formula & system & theory & remark & vacancy exchange barrier with a neighboring Ti vacancy [eV] \\
\hline
P on Ti's site in amorphous Ti47N33O20 & mean over sites & r²SCAN & not checked against measurements; a learned potential made the glass; sites were chosen for an easy hop of the host's atom & 0.96 \\